Simulation summary

[ωB97M-V/SMD//B3LYP-D4] aqueous Si-Ge scission with HF2⁻ as the etching species (Si(GeH3)(OH)2-GeH3 cluster for SiGe), 1 further explicit water, etchant at 1 mol/L, associative path (remark: this method missed its lab check; with so few waters the separated reactants lie too high, so the etchant seems too reactive): relative Gibbs energy of the post-reaction complex (25 °C, separated reactants as zero) = -86.7 kJ mol⁻¹
[ωB97M-V/SMD//B3LYP-D4] the aqueous oxidation of the Si-P bond of Si(OH)3-PH2 (a cluster model of phosphorus-doped silicon) by HO2⁻, 3 further explicit waters, etchant at 1 mol/L, multistep oxidation (remark: this method missed its lab check): relative Gibbs energy of the post-reaction complex (25 °C, separated reactants as zero) = -424.8 kJ mol⁻¹
[LC-ωPBE-D3(BJ)/SMD//B3LYP-D4] aqueous Ge(OH)3-OGe(OH)3 + HF reaction (Ge–O cleavage, GeO2 cluster model), 6 further explicit waters, etchant at 1 mol/L, associative path (remark: this method missed its lab check): relative Gibbs energy of the post-reaction complex (25 °C, separated reactants as zero) = 17.3 kJ mol⁻¹
[ωB97M-V/SMD//B3LYP-D4] breaking of the Ti-O bond in a cluster model of TiO2, Ti(OH)2F-OTi(OH)3, on reaction with F⁻ in the aqueous phase, 3 further explicit waters, etchant at 1 mol/L, a path on which the metal first binds the new group (remark: this method missed its lab check; includes the metal's uptake of water; the metal may hold too few waters; forms with a further bridge, which can be much lower, were left out): relative Gibbs energy of the post-reaction complex (25 °C, separated reactants as zero) = -10.0 kJ mol⁻¹
[PBE0-D3(BJ)/SMD//B3LYP-D4] HF-assisted hydrolysis of the Si–F bond in SiH3-F in aqueous solution, 3 further explicit waters, etchant at 1 mol/L, associative path (remark: this method missed its lab check): relative Gibbs energy of the post-reaction complex (25 °C, separated reactants as zero) = 36.2 kJ mol⁻¹
[r2SCAN-D4/SMD//B3LYP-D4] cleavage of the Ge–Ge bond in the Ge cluster model Ge(GeH3)(OH)2-GeH3 by aqueous HF2⁻, 4 further explicit waters, etchant at 1 mol/L, associative path (remark: this method missed its lab check): relative Gibbs energy of the post-reaction complex (25 °C, separated reactants as zero) = 8.1 kJ mol⁻¹
[PBE0-D3(BJ)/SMD//B3LYP-D4] the aqueous cleavage of the Ge-O bond of Ge(OGeH3)2(OH)-OGeH3 (a cluster model of GeO2) by F⁻, 3 further explicit waters, etchant at 1 mol/L, associative path (remark: this method missed its lab check): relative Gibbs energy of the post-reaction complex (25 °C, separated reactants as zero) = 29.5 kJ mol⁻¹
[ωB97M-V/C-PCM//B3LYP-D4] H3O⁺-assisted cleavage of the Si–N bond of Si(NH2)(OH)2-N(SiH3)2 (a Si3N4 model cluster) by H3PO4 in water, 3 further explicit waters, etchant at 1 mol/L, its parts already together, associative path (remark: this method missed its lab check): relative Gibbs energy of the post-reaction complex (25 °C, separated reactants as zero) = -26.0 kJ mol⁻¹
[LC-ωPBE-D3(BJ)/SMD//B3LYP-D4] Ga–As bond scission in Ga(OH)2(H2O)-AsH2, a molecular model of GaAs, via acidic hydrolysis with H3O⁺ in water, 1 further explicit water, etchant at 1 mol/L, hydrolysis (remark: this method missed its lab check; includes the metal's uptake of water; the metal may hold too few waters; with so few waters the separated reactants lie too high, so the etchant seems too reactive): relative Gibbs energy of the post-reaction complex (25 °C, separated reactants as zero) = -7.0 kJ mol⁻¹
[LC-ωPBE-D3(BJ)/SMD//B3LYP-D4] aqueous cleavage of the Si-N bond of Si(OSi(OH)3)(OH)2-NHSiH3 (a cluster model of nitride with silica on it) by HO2⁻ (keeping its O-O bond), 3 further explicit waters, etchant at 1 mol/L, associative path (remark: this method missed its lab check): relative Gibbs energy of the post-reaction complex (25 °C, separated reactants as zero) = -27.5 kJ mol⁻¹
[LC-ωPBE-D3(BJ)/SMD//B3LYP-D4] the aqueous cleavage of the In-As bond of InCl2(H2O)-AsH2 (a cluster model of InAs) by H3PO4, 3 further explicit waters, etchant at 1 mol/L, a path on which the metal first binds the new group (remark: this method missed its lab check; includes the metal's uptake of water; the metal may hold too few waters): relative Gibbs energy of the post-reaction complex (25 °C, separated reactants as zero) = -4.7 kJ mol⁻¹
[PBE0-D3(BJ)/SMD//B3LYP-D4] aqueous Zr(OH)2F-OZr(OH)3 + H3PO4 reaction (Zr–O cleavage, ZrO2 cluster model), 3 further explicit waters, etchant at 1 mol/L, a path on which the metal first binds the new group (remark: this method missed its lab check; includes the metal's uptake of water; the metal may hold too few waters; forms with a further bridge, which can be much lower, were left out): relative Gibbs energy of the post-reaction complex (25 °C, separated reactants as zero) = -93.4 kJ mol⁻¹
[ωB97M-V/SMD//B3LYP-D4] aqueous Hf(OH)2F-OHf(OH)3 + H3PO4 reaction (Hf–O cleavage, HfO2 cluster model), 3 further explicit waters, etchant at 1 mol/L, a path on which the metal first binds the new group (remark: this method missed its lab check; includes the metal's uptake of water; the metal may hold too few waters; forms with a further bridge, which can be much lower, were left out): relative Gibbs energy of the post-reaction complex (25 °C, separated reactants as zero) = -125.5 kJ mol⁻¹
[LC-ωPBE-D3(BJ)/SMD//B3LYP-D4] aqueous-phase acidic hydrolysis of the silicon–nitrogen bond by H3O⁺ in silicon nitride modeled as the Si(NH2)3-NH2 cluster, 2 further explicit waters, etchant at 1 mol/L, associative path (remark: this method missed its lab check): relative Gibbs energy of the post-reaction complex (25 °C, separated reactants as zero) = -156.0 kJ mol⁻¹
[ωB97M-V/C-PCM//B3LYP-D4] the aqueous cleavage of the Mo-O bond of MoO2(OH)-OMoO2OH (a cluster model of MoO3) by HF2⁻, 6 further explicit waters, etchant at 1 mol/L, a path on which the metal first binds the new group (remark: this method missed its lab check; includes the metal's uptake of water; the metal may hold too few waters; forms with a further bridge, which can be much lower, were left out): relative Gibbs energy of the post-reaction complex (25 °C, separated reactants as zero) = -74.5 kJ mol⁻¹
[PBE0-D3(BJ)/SMD//B3LYP-D4] the aqueous oxidation of the Si-Ge bond of Si(GeH3)(SiH3)(OH)-GeH3 (a cluster model of SiGe) by peracetic acid, 3 further explicit waters, etchant at 1 mol/L, multistep oxidation (remark: this method missed its lab check; a structure keeps a stray imaginary mode): relative Gibbs energy of the post-reaction complex (25 °C, separated reactants as zero) = -415.3 kJ mol⁻¹
[ωB97M-V/SMD//B3LYP-D4] reaction of HF with the zirconium silicate model compound Zr(OSiH3)2(OH)-OSiH3 to break the Zr–O bond under aqueous conditions, 3 further explicit waters, etchant at 1 mol/L, a path on which the metal first binds the new group (remark: this method missed its lab check; includes the metal's uptake of water; the metal may hold too few waters; forms with a further bridge, which can be much lower, were left out): relative Gibbs energy of the post-reaction complex (25 °C, separated reactants as zero) = -42.8 kJ mol⁻¹
[ωB97M-V/SMD//B3LYP-D4] wet-etch reaction in which liquid water breaks the Si-Si bond of silicon modeled as a SiF3-SiH2OH cluster, 3 further explicit waters, in pure water, associative path (remark: this method missed its lab check): relative Gibbs energy of the post-reaction complex (25 °C, separated reactants as zero) = -112.5 kJ mol⁻¹
[PBE0-D3(BJ)/SMD//B3LYP-D4] aqueous Si–N bond cleavage in Si(NH2)F2-N(SiH3)2 (Si3N4 cluster model) by H2O with the assistance of NH3, 3 further explicit waters, etchant at 1 mol/L, associative path (remark: this method missed its lab check): relative Gibbs energy of the post-reaction complex (25 °C, separated reactants as zero) = -50.8 kJ mol⁻¹
[DLPNO-CCSD(T)/CBS//B3LYP-D4 plus ωB97M-V/SMD solvation] Ge–O bond breaking by HF(aq) in the oxide of SiGe modeled as a Ge(OH)3-OSiH3 cluster, no further explicit waters, etchant at 1 mol/L, associative path (remark: this method missed its lab check): relative Gibbs energy of the post-reaction complex (25 °C, separated reactants as zero) = 8.9 kJ mol⁻¹
[ωB97M-V/SMD//B3LYP-D4] HF-induced splitting of Zr(OH)2F-OZr(OH)3 (ZrO2 model cluster) at its Zr–O bond with H3O⁺ as co-reactant under aqueous conditions, 3 further explicit waters, etchant at 1 mol/L, its parts already together, a path on which the metal first binds the new group (remark: this method missed its lab check; includes the metal's uptake of water; the metal may hold too few waters; forms with a further bridge, which can be much lower, were left out): relative Gibbs energy of the post-reaction complex (25 °C, separated reactants as zero) = -164.7 kJ mol⁻¹
[DLPNO-CCSD(T)/CBS//B3LYP-D4 plus ωB97M-V/SMD solvation] the aqueous cleavage of the Ge-O bond of GeH3-OH by HF, 3 further explicit waters, etchant at 1 mol/L, associative path (remark: this method missed its lab check): relative Gibbs energy of the post-reaction complex (25 °C, separated reactants as zero) = 12.9 kJ mol⁻¹